DFT results

We ran HSE on tetragonal BaCu$_{2}$F$_{2}$Se$_{2}$Sr (P4mm) and found that its E$_{onset}$ (α = 10 μm⁻¹) is 3.486 eV, its R(589 nm) is 18.88 %, its refractive index at 589 nm is 2.537, its optical constant k at λ = 589 nm is 0.000, its refractive index at 193 nm is 2.243 and its optical constant k at λ = 193 nm is 1.466. When orthorhombic Ag$_{2}$GeSTe$_{2}$ (Cmc2$_{1}$) (+1.6% strain applied along the [100] axis) is calculated with B1WC, the E$_{onset}$ (α = 10 μm⁻¹) is 1.397 eV, the R(589 nm) is 30.50 %, the refractive index at 589 nm is 3.028, the optical constant k at λ = 589 nm is 1.096, the refractive index at 193 nm is 1.853 and the optical constant k at λ = 193 nm is 1.847.